Calculated properties

Compound	Symmetry	Case	Method	Remark	Result
hafnon (hafnium(IV) silicate)	-	H_i defect, spin state with total moment 1 μB for defect charge 0 and 0 μB for defect charge -1	HSE06 hybrid DFT	one charge is never the lowest (negative U)	mass-weighted displacement ΔQ between the charge states (0/-1) 2.91 amu^½ Å; largest displacement of an atom between the charge states (0/-1) 0.67 Å
LaSi2 (lanthanum disilicide)	#141	migration of a lattice La atom into a neighboring V_La site, jump vector (0, -0.5, 0.25) in fractional coordinates, jump length 4.07 Å	RPBE + a wind-force scattering model	the same calculation in r2SCAN missed its lab check; may not be converged; its sign is often wrong in transition metals	electron-wind coefficient K, the wind's effective charge times the resistivity (negative if pushed along the electron flow) (current along the jump) -124 μΩ cm
gaseous Ru(acac)3⁺	-	triplet, cation of: tris(acetylacetonato)ruthenium	r²SCAN-D4//ωB97X-D3(BJ)	the singlet is spin-contaminated, so the true gap is probably about twice this	electronic energy of the singlet relative to the triplet 0.27 eV
amorphous InGaZnO4	-	13 O atoms (those within 4 Å of the defect) at interstitial H (charge -1; as H on metal; nearest metals Ga at 1.6 Å, Zn at 1.8 Å, Zn at 2.9 Å, Ga at 3.1 Å and Zn at 3.5 Å)	r2SCAN meta-GGA	not checked against measurements; a learned potential made the glass; usually not the lowest form at this charge; includes a lasting rearrangement of the glass; without the cell's charged background, about 0.2 eV higher per unit of positive charge	mean initial-state O 1s binding-energy shift (relative to the same atoms without the defect) -0.07 eV
SiH3I* → SiH3* + I* on Mo(111)	-	-	r²SCAN+rVV10//rev-vdW-DF2	the same calculation in rev-vdW-DF2 missed its lab check; it probably has a faster way to split; no saddle, as the path falls straight to the products; a reactant or product has no intact minimum	energy of the proposed path's top relative to the gas-phase reactant -2.62 eV
Si(100)-(2×1), with one F on each dimer atom	-	etch step (*O)2(*SiF)SiF + HF(g) → (*O)2SiF2 + *SiHF (HF breaking the Si-Si dimer bond; O inserted in two of its back bonds), 1.18 nm² cell	r²SCAN+rVV10	-	change in the cell's outward dipole (at the transition state, from the surface before the step) 0.01 e Å; Hirshfeld charge of the reacting F atom (at the transition state) -0.12 e; Hirshfeld charge of the reacting H atom (at the transition state) 0.04 e; change in the cell's outward dipole (with the products adsorbed, from the surface before the step) 0.15 e Å
cubic yttrium sesquioxide	-	Au_i defect	G0W0@r²SCAN + r²SCAN relaxation energies	a lower state may be missing; spin-orbit coupling matters here, and is left out; less sure for a partly filled d or f shell; the carriers may be the host's own; an unsure finite-size correction; the host's gap may be too narrow; not converged with the cell's size; not checked against measurements	transition level above valence band (+3/+1) 1.12 eV
(Li, Sc)-codoped w-ZnO with Li on 25% and Sc on 25% of cation sites	-	zero stress, one Zn24Li12Sc12O48 special quasirandom structure (SQS)	r²SCAN+rVV10	-	volume per cation site 23.19 Å³; c/a ratio 1.364; mean internal parameter u 0.4394
free-standing HfO2 slab (parent phase: polar orthorhombic Pca21, orientation: (101), cation layers: 8)	-	polar axis [001], F-substituted surfaces, 2 O per 36 Å² on each face exchanged for 2 F apiece	one-shot HSE06 on r²SCAN+rVV10 orbitals and geometries	not checked against measurements; it may have no barrier to the lower form; only metastable; the k-mesh can miss a band edge	ionisation energy (polarization's positive face) 8.81 eV; ionisation energy (polarization's negative face) 10.45 eV; electron affinity (polarization's positive face) 3.61 eV; electron affinity (polarization's negative face) 5.24 eV; calculated band gap (counting any surface states) 5.21 eV
gas-phase dissociative ionization e⁻ + AlMe2(dmae) → AlMe2 + dmae⁺ (rearranged) + 2 e⁻	-	dmae: 2-dimethylaminoethoxo	PBE0-D3(BJ)//ωB97X-D3(BJ)	not checked against measurements	thermochemical threshold energy at 0 K 10.58 eV
SiO2 (amorphous, OH coverage 4.1 nm⁻²)	-	reaction O-H* + SiH(NMe2)3 → O-Si(NMe2)3* + H2 (first ligand exchange), cell area 1.45 nm²	r²SCAN+rVV10	not checked against measurements; one patch of a glass that a learned potential made	adsorption energy before reaction (negative if bound) -1.29 eV; reaction energy (from the separated reactants to the separated products) -1.87 eV; reaction energy (from the separated reactants to the separated products, at the best site found) -2.14 eV; reaction energy (from the separated reactants to the adsorbed products, before desorption) -1.74 eV
amorphous Si28B24N54C8H10 cell representing SiBCN with 8 at.% H	-	reaction Si-C + H2O → Si-OH + H-C of one molecule with one Si-C bond, attack at Si with 2 N and 2 C nearest neighbors, breaking a typical 2.01 Å bond to C, which has 4 Si neighbors and bond angles of 91°, 115° and 117° with that bond	rev-vdW-DF2 on r²SCAN+rVV10 geometries	barely checked against measurements; the glass is a bond-switching model; this glass's gap and easiest reactions may be those of defects; probably about 0.2 eV too low, to judge by coupled cluster on molecules	transition-state energy (relative to the free gas and the empty glass) 3.94 eV; activation barrier (from the molecule's lowest state beside the bond) 0.10 eV
S at the coincidence interface of Ir(111) with Ti(0001)	-	one solute atom per 1.02 nm², matched at 16:13 surface cells, rotated by 13.9°, Ti strained by 2.7% and 2.7%	DFT (PBEsol)	the same calculation in r2SCAN missed its lab check; an idealized interface, with no sites tried inside the Ti; the interface's composition is only metastable; a lower structure may exist; a lower, rearranged form isn't counted; the conductor would break within itself first	Rice-Wang change in the work of separation per solute atom (negative if embrittling) (solute on the Ir fracture surface) -3.24 eV
sinoite (disilicon dinitride oxide)	-	nearest-neighbor V_O–V_O pair, charge +2, atom: N with 3 Si at 1.65 to 1.77 Å, 2.7 Å from the defect	r²SCAN ΔSCF	such values missed their lab check	core-level N 1s binding-energy shift (relative to the perfect crystal) 2.02 eV; initial-state part of the N 1s shift (relative to the perfect crystal) 2.17 eV; final-state (screening) part of the N 1s shift (relative to the perfect crystal) -0.15 eV
clean Co(0001) single-crystal surface	-	ordered monolayer of the phosphonic acid C12H27O3P (R-PO(OH)2 → RPO3* + H2, R = dodecyl), 1-molecule cell, 4.76 molecules/nm²	optB88-vdW on rev-vdW-DF2 geometries	this kind of calculation missed its lab check; such changes were mostly too negative; noisy by about 0.05 eV	change in work function on coating -1.78 eV
bare Ge(100), with buckled dimers (p(2×2))	-	reaction MoO2Cl* → MoO2* + Cl* (further dissociation; following MoO2Cl2 → MoO2Cl* + Cl*; the grafted Mo is bonded to three Ge of the surface), 1.28 nm² cell	HSE06-D3(BJ)//r²SCAN+rVV10	not checked against measurements	reaction energy 0.33 eV
amorphous Al2O3 on amorphous InGaZn4O7	-	Al atom (bonded to 4 O at 1.81 to 2.05 Å and 1 N at 1.90 Å; bonded to the added N; 2.1 Å into the amorphous Al2O3 from the interface) at an O vacancy with added NH (charge 0; at the interface) in a stack	HSE06 hybrid DFT	one small model of the interface; includes a wider rearrangement of the stack; atoms move off their sites	intrinsic-atomic-orbital (IAO) charge of Al (ground state) 1.27 e
S-covered Ru(0001) at a coverage of 7.9 S atoms/nm², starting from the clean surface	-	reaction 1/2 S2(g) → S(surface), 0.76 nm² supercell	r²SCAN+rVV10	this method missed its lab check	mean reaction energy (from zero up to this coverage) -3.17 eV; mean reaction energy (from 5.3 per nm² up to this coverage) -2.53 eV
added Pb atom in a-SiO2	-	q = +1 e, averaged over the simulation cells	DD-PBE0 on r²SCAN geometries	the same calculation in r2SCAN missed its lab check; a learned potential made the glass	barrier to migrate 10 Å from its lowest site 0.93 eV
SiH* on Ir(111)	-	supercell area of 1.03 nm²	rev-vdW-DF2	lies above a mixture of thinner and denser layers in rev-vdW-DF2	mean formation energy per adsorbate (11.6 per nm², against SiH4(g) and H2(g)) -1.41 eV; mean formation energy per adsorbate (13.6 per nm², against SiH4(g) and H2(g)) -1.08 eV
aqueous equilibrium [Sn(H2O)6]⁴⁺ + Cl⁻ ⇌ [SnCl(H2O)5]³⁺ + H2O	-	-	LC-ωPBE-D3(BJ)/SMD//B3LYP-D4 with no outer waters	the same calculation in ωB97M-V/SMD missed its lab check; the method's mean absolute error on like measurements is 8.8 log units	log10 of the binding constant at 25 °C 22.0
the gas-phase dissociative electron attachment e⁻ + CCl3Br → CCl3 + Br⁻	-	-	CCSD(T)//ωB97X-D3(BJ)	not checked against measurements	thermochemical threshold energy at 0 K -1.00 eV
gas-phase unimolecular decomposition of the GeH2Cl2 cation to GeHCl2 + H⁺	-	-	ωB97M-V//ωB97X-D3(BJ)	not checked against measurements	dissociation energy at 0 K 5.93 eV
amorphous In-Zn oxide (In:Zn = 1:2)	-	O atom (bonded to 3 In and 1 Zn at 1.98 to 2.15 Å), defect-free, quenched sample 1	r²SCAN with semicore states	such values missed their lab check; a learned potential made the glass	quadrupole coupling C_Q of ¹⁷O 1.67 MHz
amorphous In-Ga-Zn oxide (In:Ga:Zn = 1:3:6)	-	11 O atoms (those within 4 Å of the defect) at interstitial H (charge -1; as H on metal; nearest metals Zn at 1.7 Å, Zn at 1.7 Å, Zn at 2.9 Å, Ga at 3.0 Å and Zn at 3.3 Å)	r2SCAN meta-GGA	not checked against measurements; a learned potential made the glass; usually not the lowest form at this charge; includes a lasting rearrangement of the glass; without the cell's charged background, about 0.2 eV higher per unit of positive charge	mean initial-state O 1s binding-energy shift (relative to the same atoms without the defect) 0.13 eV
a free-standing (111) film of 5 cation layers cut from monoclinic (P21/c) ZrO2	-	at +1.5% biaxial strain, bare	r²SCAN+rVV10	not checked against measurements	mean cation Bader charge in cation layer 1 (counted from the surface, mean of both faces) 2.63 e; mean cation Bader charge in cation layer 2 (counted from the surface, mean of both faces) 2.67 e; mean cation Bader charge in cation layer 3 (counted from the surface, mean of both faces) 2.67 e
reaction Mo(CO)6* → Mo(CO)5* + CO* on Si-terminated tetragonal MoSi2(112) precovered with 2.4 Cl per nm²	-	supercell area of 1.65 nm²	rev-vdW-DF2	-	Mo-C distance in the transition state (breaking bond) 2.48 Å; magnitude of the transition state's imaginary frequency (rigid slab) 100 cm-1; net Bader charge on the adsorbate in the transition state -1.94 e; zero-point correction to the forward barrier -0.06 eV
CH3NC* → CH3N* + C* on the Si-terminated C49-TiSi2(021) surface (a < c < b)	-	-	rev-vdW-DF2	not checked against measurements	reaction energy (each species adsorbed separately) -1.12 eV
surface reaction CH3CHCH2(ads) → CH2CHCH2(ads) + H(ads) on Co/Si-terminated CoSi(100) with 15.4 Si adatoms per nm²	-	supercell area of 1.17 nm²	r²SCAN+rVV10//rev-vdW-DF2	not checked against measurements; the surface itself rearranges; the layer rearranges into a higher form than its reference, and a lower one may exist; the slab's lower magnetic state isn't used	reaction energy (each species adsorbed separately) -0.15 eV
aqueous cleavage of the Si-H bond of Si(SiH3)(NH2)(OH)-H (a cluster model of silicon with nitrogen) by water	-	associative pathway in pure water, 3 extra explicit H2O	ωB97M-V/C-PCM//B3LYP-D4	this method missed its lab check; the change with temperature is unreliable; probably overstates the barrier, as another protonated group would leave first	log10 of the Eyring rate per bond in s⁻¹ (80 °C, in pure water) -1.0; log10 of the Eyring rate per bond in s⁻¹ (160 °C, in pure water) 0.0
reaction CO2* → CO* + O* on Al/Ni-terminated NiAl(110) precovered with 4.3 CO per nm²	-	supercell area of 0.94 nm²	rev-vdW-DF2	this method missed its lab check on clean surfaces' barriers; any barrier to entering the layer is left out; the saddle is mainly another motion than the bond's breaking	energy of the transition state relative to the gas-phase reactant -0.25 eV
rutile TiO2	-	epitaxial (111) film with 25% of the strain needed to match IrO2, C2/m symmetry	DD-PBE0 on r²SCAN+rVV10 geometries	not checked against measurements; its symmetry isn't settled	calculated band gap 3.01 eV